Relaxed structures from a DFT study of interstitial H in amorphous In-Sc oxide (In:Sc = 5:1)

They can include metastable forms and reference structures, such as a clean host or a free molecule. Learned potentials proposed many of the starting structures, and made any amorphous part.

A periodic cell (HIn50O90Sc10, charge -1), relaxed in HSE06:
151
Lattice="12.5075 0 0 0 12.5075 0 0 0 12.5075" pbc="T T T"
O 0.381 11.525 0.306
O 0.449 5.588 0.612
O 5.35 10.948 0.557
Sc 10.854 12.309 0.553
O 11.051 7.604 0.686
O 8.422 3.257 0.814
In 7.404 11.489 0.797
In 8.096 5.418 0.9
O 6.549 1.112 1.001
In 2.105 6.903 1.005
O 3.694 8.42 1.103
In 12.387 9.362 1.057
O 10.434 10.212 1.113
In 4.519 0.404 1.177
O 11.596 3.246 1.191
In 1.207 3.675 1.159
In 5.724 7.639 1.345
O 9.042 0.18 1.44
O 5.884 5.557 1.376
O 7.892 7.605 1.358
O 2.853 11.611 1.602
In 4.576 3.979 1.946
O 2.724 5.121 2.17
In 11.614 6.143 2.177
Sc 4.174 10.196 2.184
In 1.086 12.397 2.207
In 8.158 1.871 2.302
O 4.094 2.015 2.34
O 9.657 5.565 2.283
O 0.659 7.695 2.381
O 11.557 0.445 2.547
O 1.209 2.156 2.625
O 7.934 10.392 2.8
Sc 11.525 2.595 3.049
O 5.611 8.852 3.018
O 12.451 10.331 3.001
In 10.047 10.412 3.133
O 5.133 11.871 3.172
O 12.115 4.619 3.54
In 7.881 8.11 3.51
O 9.567 2.7 3.735
O 6.896 2.755 3.757
In 5.241 1.492 4.004
O 7.435 6.149 4.006
In 1.143 8.89 4.006
O 3.077 9.721 4.041
O 4.604 4.11 4.066
In 9.154 4.864 4.078
O 9.895 8.551 4.079
In 3.033 5.515 4.299
O 1.39 12.313 4.336
In 6.701 11.017 4.391
In 1.779 2.048 4.705
In 11.853 12.344 4.67
O 12.14 1.946 4.93
O 1.643 6.941 4.912
O 9.997 11.505 4.879
Sc 6.085 5.069 5.048
O 4.702 6.617 4.997
O 6.849 0.484 5.106
O 3.575 1.145 5.113
In 4.742 8.677 5.098
O 6.936 8.969 5.233
In 3.177 11.566 5.219
O 1.855 4.121 5.41
O 10.401 6.024 5.363
In 8.132 2.143 5.532
In 12.411 5.213 5.499
O 8.107 4.254 5.795
O 0.227 9.113 5.843
O 5.045 10.801 5.797
In 10.775 8.165 5.978
O 9.675 1.447 6.739
O 11.796 12.25 6.829
Sc 1.7 7.59 6.901
O 7.701 11.131 6.919
H 4.611 0.947 6.953
O 1.537 1.91 6.979
In 11.84 1.968 7.013
O 5.473 4.818 6.988
O 3.707 8.458 6.956
Sc 9.702 11.668 6.968
O 11.427 4.074 7.069
In 9.316 5.385 7.136
O 12.41 6.646 7.094
O 9.062 7.595 7.152
In 7.507 9.034 7.218
O 2.339 11.305 7.192
In 6.037 12.41 7.171
In 2.521 3.778 7.422
In 0.279 10.572 7.527
O 7.073 1.837 7.589
O 2.683 5.898 7.613
O 10.643 9.752 7.564
In 4.685 6.609 7.922
In 2.926 0.66 8.093
O 6.336 7.754 8.355
O 1.401 9.009 8.354
In 5.87 3.424 8.478
O 3.78 2.613 8.591
O 8.214 4.196 8.574
Sc 3.466 9.75 8.628
In 8.925 2.032 8.702
In 12.107 5.246 8.73
O 4.513 11.767 8.796
O 9.404 12.39 8.885
O 11.442 1.895 9.031
O 10.212 6.133 8.963
O 1.381 4.134 9.145
Sc 9.845 8.248 9.092
O 8.27 9.596 9.177
O 4.59 5.124 9.619
O 3.451 7.774 9.559
O 0.171 11.094 9.704
O 1.824 0.993 9.913
In 2.503 5.854 9.904
In 11.248 0.052 9.981
O 0.568 6.698 10.061
O 5.771 2.296 10.224
In 8.687 5.323 10.257
In 0.604 8.95 10.28
O 5.093 9.655 10.259
In 0.466 2.611 10.422
In 6.798 8.482 10.352
Sc 8.49 11.246 10.359
O 11.086 8.47 10.625
O 2.626 10.164 10.575
O 8.872 2.455 10.728
O 11.657 4.251 10.659
O 8.566 7.429 10.683
In 3.728 2.406 10.849
In 5.158 11.634 10.816
O 7.057 12.346 11.105
In 1.747 11.896 11.255
Sc 3.706 8.515 11.408
O 10.104 11.554 11.384
O 7.142 4.797 11.513
In 5.165 5.404 11.626
In 11.647 6.304 11.567
O 3.741 0.419 11.694
O 11.602 1.33 11.711
In 7.026 2.457 11.827
O 3.192 6.302 11.838
O 5.596 7.514 11.767
O 1.957 3.034 11.851
O 7.891 9.9 11.922
O 9.792 5.331 12.03
In 10.342 3.18 12.061
O 1.254 8.524 12.233
O 4.774 3.473 12.417
In 9.347 8.562 12.49

A periodic cell (HIn50O90Sc10, charge -1), relaxed in r2SCAN:
151
Lattice="12.5075 0 0 0 12.5075 0 0 0 12.5075" pbc="T T T"
O 0.288 11.457 0.388
O 0.476 5.593 0.627
Sc 10.832 12.334 0.579
O 11.055 7.587 0.747
O 5.383 10.924 0.697
O 8.39 3.264 0.848
In 7.426 11.458 0.809
In 8.079 5.426 0.919
O 6.547 1.099 1.035
In 2.111 6.912 1.004
O 3.674 8.434 1.091
In 12.353 9.359 1.086
O 10.375 10.181 1.136
In 4.567 0.381 1.269
O 11.591 3.315 1.274
In 1.205 3.684 1.251
O 7.886 7.618 1.337
In 5.726 7.688 1.319
O 5.849 5.592 1.386
O 2.785 11.612 1.355
O 9.029 0.148 1.516
In 4.618 3.965 2.012
O 2.754 5.091 2.184
In 11.622 6.124 2.203
Sc 4.146 10.166 2.186
In 1.078 12.412 2.223
In 8.129 1.862 2.329
O 9.653 5.564 2.29
O 4.065 1.989 2.435
O 0.674 7.712 2.38
O 11.556 0.459 2.574
O 1.24 2.128 2.696
O 7.876 10.401 2.829
O 5.586 8.872 3.016
Sc 11.537 2.567 3.098
O 12.442 10.364 3.082
In 10 10.454 3.141
O 4.88 11.826 3.331
In 7.892 8.092 3.49
O 12.15 4.601 3.561
O 9.572 2.657 3.762
O 6.898 2.817 3.777
O 7.442 6.122 3.977
O 9.889 8.551 4.047
In 1.125 8.862 4.031
In 9.166 4.837 4.078
O 3.077 9.654 4.051
In 5.149 1.694 4.195
O 4.578 3.972 4.187
In 2.995 5.458 4.298
O 1.492 12.315 4.329
In 6.651 11.003 4.415
In 11.903 12.285 4.665
In 1.81 1.988 4.8
O 4.691 6.545 4.833
O 1.592 6.88 4.908
O 9.992 11.556 4.867
O 12.172 1.907 4.969
O 6.755 0.531 5.11
Sc 6.127 5.058 5.062
In 4.761 8.59 5.077
O 6.915 8.893 5.222
In 3.277 11.492 5.174
O 1.84 4.075 5.425
O 10.419 6.025 5.351
O 3.634 1.058 5.466
In 8.199 2.113 5.529
In 12.414 5.185 5.529
O 8.144 4.218 5.798
O 0.237 9.054 5.878
O 5.116 10.795 5.932
In 10.723 8.125 5.95
O 9.719 1.404 6.736
O 7.794 11.095 6.75
O 11.867 12.203 6.805
Sc 1.693 7.536 6.895
O 3.713 8.411 6.908
O 5.758 5.089 7.043
Sc 9.78 11.601 6.979
O 1.49 1.933 7.074
In 11.829 1.931 7.054
O 11.373 4.045 7.086
In 6.211 12.42 7.132
In 9.334 5.333 7.155
O 12.435 6.575 7.156
O 9.009 7.496 7.185
In 7.551 9.033 7.195
O 2.436 11.303 7.235
In 2.612 3.792 7.418
O 10.533 9.664 7.429
In 0.343 10.514 7.491
O 7.145 1.77 7.574
O 4.251 2.594 7.57
O 2.732 5.894 7.636
In 3.046 0.779 7.91
In 4.723 6.651 7.988
O 1.504 8.944 8.34
In 5.993 3.459 8.402
O 6.253 7.957 8.392
O 8.199 4.138 8.573
Sc 3.461 9.72 8.566
O 4.725 12.088 8.573
In 9.057 1.986 8.75
In 12.125 5.157 8.772
O 9.488 12.359 8.886
O 10.228 6.079 8.996
O 11.358 1.91 9.079
Sc 9.832 8.213 9.089
O 1.451 4.052 9.18
O 8.31 9.647 9.161
H 2.934 1.882 9.526
O 12.262 10.674 9.475
O 4.533 4.993 9.649
O 3.536 7.781 9.583
In 2.505 5.843 9.915
In 11.485 12.498 10.036
O 0.588 6.686 10.059
O 1.103 0.546 10.193
O 5.74 2.279 10.165
O 5.063 9.872 10.232
In 8.674 5.295 10.26
In 0.57 8.923 10.268
In 6.78 8.62 10.362
Sc 8.605 11.277 10.362
In 0.473 2.543 10.53
O 2.565 10.201 10.521
O 8.495 7.424 10.631
In 5.278 11.89 10.623
O 8.845 2.557 10.739
O 11.712 4.232 10.723
O 11.029 8.32 10.709
In 3.785 2.495 10.989
O 7.171 12.437 11.137
Sc 3.674 8.61 11.405
O 10.205 11.506 11.391
O 7.117 4.813 11.524
In 5.164 5.448 11.641
In 11.645 6.297 11.584
In 1.959 11.835 11.647
O 3.851 0.446 11.711
O 5.564 7.6 11.736
O 11.452 1.372 11.847
In 7.014 2.456 11.813
O 3.201 6.284 11.85
O 7.896 9.907 11.902
O 1.959 2.927 11.991
O 9.776 5.341 12.046
In 10.325 3.192 12.13
O 1.279 8.552 12.23
In 9.374 8.539 12.441
O 4.879 3.455 12.492

A periodic cell (HIn50O90Sc10, charge -1), relaxed in HSE06:
151
Lattice="12.5075 0 0 0 12.5075 0 0 0 12.5075" pbc="T T T"
O 0.312 11.471 0.447
O 0.477 5.616 0.628
Sc 10.845 12.328 0.596
O 5.42 10.931 0.744
O 8.403 3.282 0.841
O 11.044 7.587 0.75
In 7.449 11.461 0.782
In 8.087 5.439 0.918
O 6.576 1.122 0.965
In 2.094 6.951 0.991
O 3.67 8.467 1.068
In 12.335 9.375 1.131
In 4.615 0.385 1.24
In 1.208 3.712 1.23
O 10.368 10.179 1.161
O 11.606 3.348 1.284
O 7.868 7.615 1.342
In 5.711 7.687 1.309
O 2.809 11.658 1.346
O 5.843 5.601 1.377
O 9.03 0.145 1.514
In 4.603 3.98 1.996
In 1.134 0.032 2.189
O 2.751 5.111 2.181
In 11.618 6.115 2.191
Sc 4.153 10.182 2.191
In 8.149 1.866 2.3
O 9.648 5.577 2.299
O 4.121 1.989 2.403
O 0.666 7.72 2.391
O 11.601 0.497 2.553
O 1.275 2.185 2.702
O 7.858 10.398 2.844
O 5.56 8.85 3.012
Sc 11.544 2.589 3.106
O 12.354 10.32 3.167
In 9.974 10.409 3.167
O 4.878 11.835 3.332
In 7.837 8.09 3.496
O 12.12 4.624 3.587
O 9.581 2.685 3.743
O 6.923 2.737 3.767
O 7.439 6.117 3.988
O 3.057 9.661 4.049
In 9.174 4.857 4.088
O 9.819 8.532 4.076
In 1.112 8.849 4.054
In 5.157 1.677 4.177
O 4.613 3.989 4.158
In 3.001 5.455 4.294
O 1.508 12.327 4.279
In 6.631 11.003 4.409
In 11.919 12.248 4.61
In 1.798 1.992 4.819
O 4.679 6.554 4.848
O 9.995 11.567 4.849
O 1.622 6.885 4.913
O 12.177 1.882 4.959
O 6.749 0.515 5.13
Sc 6.113 5.092 5.078
In 4.735 8.597 5.086
O 6.88 8.889 5.231
In 3.273 11.499 5.163
O 3.631 1.07 5.447
O 1.853 4.077 5.426
O 10.417 6.023 5.392
In 8.206 2.111 5.513
In 12.405 5.16 5.552
O 8.145 4.211 5.786
In 10.681 8.129 5.948
O 0.215 8.999 5.899
O 5.103 10.794 5.908
O 9.71 1.4 6.734
O 7.804 11.073 6.763
O 11.877 12.173 6.755
Sc 1.693 7.511 6.898
O 3.701 8.408 6.915
In 11.824 1.898 7.042
Sc 9.79 11.598 6.956
O 1.491 1.932 7.073
O 11.378 4.012 7.096
O 5.769 5.093 7.056
In 6.25 12.41 7.127
In 9.326 5.316 7.164
O 12.491 6.497 7.178
O 8.991 7.483 7.199
In 7.544 9.022 7.194
O 2.434 11.312 7.222
In 2.59 3.8 7.432
O 10.514 9.656 7.414
In 0.334 10.496 7.482
O 7.155 1.77 7.577
O 4.233 2.621 7.58
O 2.753 5.889 7.651
In 3.08 0.79 7.858
In 4.73 6.644 8.007
O 1.487 8.933 8.341
In 5.998 3.45 8.387
O 6.239 7.971 8.393
O 4.758 12.133 8.54
O 8.197 4.14 8.577
Sc 3.424 9.682 8.568
In 9.059 1.964 8.753
In 12.121 5.129 8.787
O 9.499 12.348 8.877
O 10.227 6.057 8.991
O 11.379 1.876 9.072
Sc 9.807 8.182 9.096
O 1.458 4.052 9.199
O 8.309 9.63 9.165
H 2.923 1.838 9.531
O 12.266 10.674 9.459
O 3.528 7.791 9.579
O 4.532 5.035 9.659
In 2.502 5.857 9.917
O 0.584 6.68 10.074
In 11.496 12.489 10.054
O 5.743 2.318 10.172
O 5.06 9.883 10.235
O 1.083 0.535 10.278
In 8.672 5.286 10.262
In 0.55 8.924 10.274
In 6.78 8.627 10.357
Sc 8.64 11.253 10.352
In 0.471 2.531 10.544
O 2.554 10.181 10.54
O 8.482 7.41 10.626
In 5.292 11.904 10.569
O 8.85 2.576 10.729
O 11.721 4.221 10.734
O 11.014 8.308 10.696
In 3.782 2.474 10.989
O 7.183 12.38 11.089
Sc 3.696 8.612 11.394
O 10.228 11.508 11.401
O 7.117 4.828 11.535
In 5.158 5.459 11.637
In 11.642 6.307 11.584
O 3.882 0.427 11.691
O 5.571 7.607 11.73
In 1.977 11.809 11.673
In 7.022 2.512 11.801
O 3.196 6.321 11.849
O 11.426 1.381 11.87
O 7.923 9.898 11.902
O 1.959 2.922 11.994
O 9.781 5.343 12.037
In 10.333 3.199 12.137
O 1.213 8.573 12.25
O 4.844 3.488 12.476
In 9.372 8.527 12.451

A periodic cell (HIn50O90Sc10, charge -1), relaxed in r2SCAN:
151
Lattice="12.5075 0 0 0 12.5075 0 0 0 12.5075" pbc="T T T"
O 0.341 11.52 0.292
O 0.46 5.626 0.61
Sc 10.887 12.326 0.571
O 11.023 7.601 0.74
O 8.444 3.179 0.919
In 8.072 5.375 0.927
O 5.404 10.983 0.853
In 7.419 11.47 0.87
In 4.581 0.491 1.031
In 2.085 6.959 1.026
In 1.243 3.727 1.143
O 3.651 8.511 1.081
In 12.345 9.384 1.143
O 6.581 1.117 1.196
O 11.63 3.335 1.212
O 10.405 10.209 1.184
In 5.687 7.639 1.264
O 2.865 11.7 1.262
O 5.833 5.542 1.357
O 7.841 7.587 1.354
O 9.095 0.036 1.665
In 4.573 3.919 1.956
O 2.742 5.139 2.15
In 1.168 12.485 2.15
In 11.609 6.139 2.197
Sc 4.199 10.255 2.245
O 9.649 5.543 2.287
O 4.081 1.931 2.407
O 11.633 0.522 2.517
In 8.127 1.788 2.504
O 0.629 7.705 2.479
O 1.273 2.225 2.608
O 7.67 10.376 2.901
Sc 11.549 2.603 3.043
O 5.471 8.657 3.026
O 0.21 10.503 2.991
In 9.739 10.648 3.091
O 12.212 4.624 3.531
In 7.673 8.18 3.532
O 4.896 11.835 3.565
O 9.586 2.752 3.796
O 6.827 3.103 3.877
O 4.515 4.098 4.046
O 9.678 8.696 4.031
In 1.241 8.995 4.007
In 5.299 1.579 4.07
In 9.076 4.917 4.084
O 7.35 6.173 4.051
O 3.158 9.869 4.126
In 3.037 5.489 4.3
O 1.63 12.495 4.255
O 7.3 0.647 4.355
In 12.067 12.311 4.595
In 1.903 2.129 4.689
In 6.666 11.152 4.682
O 2.257 7.294 4.846
O 10.187 11.556 4.84
O 12.223 1.999 4.907
Sc 6.144 4.848 5.043
In 4.519 8.44 4.975
O 10.424 6.053 5.329
O 6.586 9.023 5.301
In 3.4 11.75 5.261
O 3.748 1.416 5.428
O 4.82 6.433 5.367
In 8.245 2.168 5.53
O 1.878 4.175 5.481
In 12.298 4.964 5.543
In 10.63 8.197 5.811
O 0.172 8.905 5.782
O 8.127 4.287 5.863
O 5.235 11.502 6.354
O 7.959 11.056 6.515
O 9.747 1.409 6.743
O 11.918 12.228 6.764
Sc 1.737 7.509 6.855
Sc 9.875 11.637 6.92
In 11.831 1.934 6.985
O 1.455 2.009 6.994
O 5.266 4.491 7.035
O 0.121 6.374 7.036
O 3.765 8.525 6.955
O 2.175 11.294 6.983
O 11.225 4.016 7.132
O 9.005 7.56 7.112
In 9.338 5.383 7.166
In 7.467 9.004 7.172
O 7.161 1.796 7.404
O 10.613 9.675 7.438
In 0.243 10.396 7.409
In 2.774 3.728 7.459
In 4.766 6.596 7.605
O 2.804 5.882 7.679
H 4.388 11.691 7.848
In 6.686 12.254 7.79
In 2.369 0.572 8.179
O 1.427 8.867 8.319
O 6.344 7.665 8.359
In 6.021 3.268 8.491
O 3.722 2.227 8.601
O 8.168 4.154 8.594
In 9.139 2.038 8.742
Sc 3.368 9.599 8.665
O 3.94 11.732 8.738
In 12.155 5.174 8.755
O 9.438 12.357 8.858
O 11.413 1.875 9.042
O 10.242 6.127 8.956
O 1.444 4.05 9.138
Sc 9.809 8.239 9.068
O 8.239 9.649 9.102
O 12.421 10.793 9.46
O 3.57 7.746 9.601
O 4.377 4.628 9.872
In 2.546 5.851 9.911
O 1.333 0.655 10.042
O 0.597 6.685 10.05
In 11.458 12.499 10.017
O 5.907 2.086 10.187
In 8.663 5.326 10.264
In 6.747 8.58 10.319
In 0.551 8.943 10.295
O 5.085 9.876 10.312
In 5.473 12.019 10.32
Sc 8.543 11.293 10.4
In 0.466 2.596 10.5
O 8.497 7.439 10.615
O 2.486 10.075 10.591
O 8.892 2.53 10.739
O 11.681 4.256 10.69
O 11.021 8.366 10.655
In 3.844 2.591 10.754
Sc 3.723 8.577 11.427
O 10.184 11.534 11.379
O 7.248 12.472 11.404
O 3.933 0.462 11.48
O 7.132 4.753 11.533
In 11.646 6.34 11.573
In 2.056 11.834 11.584
In 5.158 5.368 11.689
O 5.588 7.516 11.702
O 11.538 1.365 11.776
In 7.085 2.37 11.904
O 2.032 2.926 11.879
O 3.209 6.31 11.882
O 7.895 9.896 11.908
O 9.771 5.352 12.041
In 10.333 3.201 12.123
O 1.15 8.498 12.284
O 4.928 3.305 12.48
In 9.321 8.518 12.491

A periodic cell (HIn50O90Sc10, charge -1), relaxed in HSE06:
151
Lattice="12.5075 0 0 0 12.5075 0 0 0 12.5075" pbc="T T T"
O 0.354 11.533 0.289
O 0.456 5.614 0.609
Sc 10.896 12.314 0.573
O 11.014 7.599 0.735
O 8.437 3.193 0.915
In 8.08 5.378 0.923
O 5.415 11.005 0.882
In 7.42 11.483 0.851
In 4.596 0.501 1.006
In 2.076 6.954 1.022
In 1.238 3.71 1.128
O 3.653 8.515 1.082
O 6.597 1.136 1.158
O 11.629 3.323 1.211
In 12.344 9.371 1.157
O 10.42 10.211 1.209
In 5.683 7.627 1.268
O 2.879 11.726 1.255
O 5.837 5.542 1.35
O 7.833 7.583 1.355
O 9.089 0.035 1.656
In 4.558 3.934 1.943
O 2.728 5.131 2.152
In 11.613 6.122 2.183
In 1.169 12.455 2.152
O 9.651 5.554 2.286
Sc 4.207 10.262 2.255
O 4.133 1.938 2.386
O 11.645 0.507 2.517
In 8.123 1.794 2.491
O 0.625 7.679 2.482
O 1.275 2.231 2.609
O 7.654 10.384 2.909
Sc 11.553 2.596 3.042
O 5.472 8.646 3.023
O 0.269 10.469 2.967
In 9.706 10.656 3.09
In 7.656 8.188 3.536
O 12.151 4.62 3.557
O 4.881 11.819 3.582
O 9.579 2.75 3.77
O 6.83 3.087 3.929
O 4.546 4.136 4.024
O 9.646 8.712 4.042
In 1.243 8.959 4.017
In 5.298 1.58 4.068
In 9.122 4.938 4.091
O 7.384 6.182 4.061
O 3.158 9.841 4.134
O 1.613 12.49 4.245
O 7.292 0.645 4.345
In 3.046 5.478 4.309
In 12.061 12.314 4.596
In 1.881 2.118 4.686
In 6.654 11.161 4.688
O 10.2 11.538 4.832
O 12.211 1.981 4.905
O 2.221 7.252 4.864
Sc 6.178 4.865 5.037
In 4.529 8.448 4.985
O 6.579 9.04 5.31
In 3.386 11.753 5.252
O 3.728 1.415 5.385
O 10.442 6.084 5.357
O 4.819 6.444 5.352
In 8.244 2.176 5.516
O 1.879 4.158 5.476
In 12.304 4.979 5.553
O 8.183 4.294 5.849
In 10.604 8.227 5.806
O 0.161 8.891 5.783
O 5.219 11.525 6.348
O 7.94 11.07 6.53
O 9.733 1.413 6.742
O 11.895 12.219 6.756
Sc 1.752 7.491 6.868
O 2.134 11.34 6.946
Sc 9.865 11.645 6.915
In 11.812 1.927 6.98
O 1.427 1.993 7.001
O 3.75 8.508 6.958
O 11.244 4.015 7.13
O 5.441 4.58 7.05
O 0.173 6.33 7.064
O 8.995 7.571 7.126
In 9.355 5.388 7.168
In 7.467 9.02 7.178
O 7.163 1.805 7.392
O 10.602 9.684 7.426
In 0.238 10.395 7.402
In 2.674 3.712 7.488
In 4.791 6.59 7.579
O 2.845 5.85 7.686
H 4.36 11.657 7.838
In 6.656 12.283 7.776
In 2.359 0.564 8.185
O 1.424 8.871 8.317
O 6.31 7.723 8.356
In 6.081 3.3 8.479
O 3.685 2.24 8.592
O 8.223 4.146 8.608
Sc 3.364 9.558 8.692
O 3.909 11.688 8.722
In 9.154 2.027 8.753
In 12.146 5.171 8.771
O 10.245 6.133 8.948
O 9.435 12.355 8.86
O 11.413 1.853 9.038
Sc 9.801 8.241 9.07
O 8.239 9.653 9.113
O 1.418 4.053 9.164
O 12.415 10.787 9.449
O 3.55 7.744 9.619
O 4.352 4.639 9.896
In 2.551 5.854 9.919
O 1.335 0.646 10.047
In 11.459 12.487 10.021
O 0.605 6.672 10.062
O 5.917 2.155 10.172
In 8.678 5.338 10.267
In 6.748 8.582 10.321
In 0.55 8.942 10.295
O 5.083 9.863 10.335
In 5.464 11.987 10.296
Sc 8.549 11.292 10.4
In 0.456 2.582 10.509
O 8.497 7.443 10.609
O 11.031 8.351 10.635
O 2.484 10.062 10.618
O 8.896 2.506 10.75
In 3.855 2.608 10.739
O 11.675 4.244 10.694
Sc 3.732 8.565 11.443
O 10.187 11.541 11.382
O 7.225 12.443 11.38
O 3.951 0.465 11.46
O 7.141 4.777 11.527
In 11.651 6.345 11.574
In 2.068 11.835 11.586
In 5.163 5.372 11.688
O 5.595 7.517 11.708
O 11.533 1.363 11.77
In 7.086 2.395 11.892
O 2.029 2.923 11.869
O 3.213 6.324 11.893
O 7.917 9.896 11.916
O 9.778 5.352 12.035
In 10.333 3.2 12.122
O 1.118 8.487 12.291
O 4.919 3.326 12.473
In 9.313 8.51 12.506

A periodic cell (In50O90Sc10), relaxed in r2SCAN:
150
Lattice="12.5075 0 0 0 12.5075 0 0 0 12.5075" pbc="T T T"
O 4.929 3.366 0.02
O 0.305 11.503 0.325
O 0.462 5.6 0.634
O 5.326 10.994 0.577
Sc 10.843 12.331 0.57
O 11.048 7.602 0.719
In 7.407 11.469 0.772
In 8.067 5.402 0.939
O 8.388 3.226 0.959
In 2.094 6.943 1.012
O 6.562 1.074 1.076
O 3.667 8.487 1.053
In 12.359 9.387 1.109
O 10.412 10.207 1.138
In 4.53 0.494 1.181
O 11.639 3.28 1.25
In 1.251 3.699 1.204
O 7.864 7.598 1.322
In 5.71 7.7 1.267
O 2.796 11.687 1.302
O 5.826 5.604 1.378
O 9.05 0.086 1.565
In 4.595 3.986 2.016
Sc 4.136 10.236 2.143
O 2.744 5.15 2.184
In 11.62 6.151 2.214
In 1.092 12.445 2.2
O 9.65 5.597 2.301
O 0.647 7.74 2.402
In 8.074 1.776 2.473
O 4.069 2.012 2.468
O 11.563 0.476 2.559
O 1.252 2.167 2.668
O 7.779 10.349 2.737
O 5.521 8.821 2.993
Sc 11.526 2.589 3.098
O 0.067 10.454 3.055
In 9.853 10.597 3.077
O 4.874 11.847 3.301
In 7.836 8.116 3.465
O 12.162 4.611 3.557
O 9.547 2.703 3.792
O 6.809 3.103 3.875
O 7.38 6.157 4.017
O 9.812 8.667 4.009
In 1.157 8.913 4.035
O 3.093 9.747 4.048
In 5.256 1.649 4.135
O 4.502 4.101 4.139
In 9.115 4.87 4.076
O 7.213 0.616 4.316
In 3.007 5.513 4.348
O 1.534 12.412 4.321
In 6.675 11.092 4.382
In 11.937 12.269 4.637
In 1.86 2.044 4.767
O 12.178 1.915 4.936
O 1.679 6.972 4.91
O 10.003 11.574 4.866
In 4.718 8.634 5.013
Sc 6.149 4.923 5.052
O 4.723 6.559 5.243
O 6.856 9.009 5.19
In 3.264 11.611 5.197
O 10.422 6.066 5.32
O 3.752 1.21 5.481
In 8.166 2.151 5.526
O 1.853 4.099 5.481
In 12.387 5.161 5.53
O 8.134 4.274 5.847
In 10.658 8.199 5.875
O 0.17 9.035 5.85
O 5.122 10.993 5.911
O 7.701 11.212 6.75
O 9.627 1.462 6.819
O 11.819 12.23 6.792
Sc 1.658 7.543 6.916
O 3.657 8.538 6.861
O 1.477 1.895 7.026
In 11.822 1.941 7
O 5.444 4.719 7.047
Sc 9.714 11.679 6.96
O 6.681 1.747 7.108
O 11.316 4.04 7.085
In 9.367 5.342 7.14
O 12.461 6.524 7.147
O 9.012 7.542 7.131
In 7.517 9.062 7.15
O 2.319 11.258 7.186
In 5.98 12.337 7.297
In 2.614 3.717 7.468
O 10.527 9.731 7.456
In 0.22 10.479 7.487
O 2.734 5.863 7.635
In 4.686 6.668 7.581
In 2.638 0.574 8.223
O 6.276 7.783 8.255
In 5.948 3.298 8.439
O 1.417 8.942 8.358
O 3.784 2.355 8.547
O 8.206 4.014 8.575
Sc 3.416 9.719 8.587
O 4.506 11.932 8.71
In 9.213 2.058 8.849
In 12.113 5.169 8.774
O 9.449 12.396 8.907
O 10.185 6.059 8.971
O 11.419 1.895 9.056
Sc 9.785 8.189 9.066
O 8.231 9.624 9.107
O 1.393 4.052 9.157
O 3.525 7.75 9.513
O 12.44 10.836 9.546
O 4.333 4.66 9.896
In 2.522 5.849 9.894
In 11.417 0.006 10.034
O 1.443 0.713 10.003
O 0.575 6.679 10.07
O 5.906 2.195 10.176
O 5.078 9.755 10.183
In 8.663 5.245 10.264
In 6.75 8.497 10.267
In 0.542 8.94 10.289
Sc 8.546 11.239 10.356
In 0.481 2.593 10.528
O 2.602 10.211 10.547
O 8.489 7.385 10.586
O 11.003 8.367 10.648
O 11.66 4.234 10.712
O 8.887 2.522 10.833
In 3.861 2.624 10.791
In 5.207 11.731 10.766
O 7.123 12.358 11.144
Sc 3.676 8.542 11.365
O 10.142 11.547 11.396
O 7.112 4.788 11.536
O 3.828 0.558 11.614
In 11.64 6.3 11.59
In 1.963 11.884 11.594
In 5.134 5.4 11.706
O 5.566 7.535 11.696
O 11.572 1.353 11.771
O 3.186 6.351 11.848
In 7.022 2.474 11.909
O 2.034 2.987 11.9
O 7.882 9.866 11.883
O 9.759 5.338 12.057
In 10.335 3.2 12.183
O 1.233 8.563 12.237
In 9.352 8.53 12.448
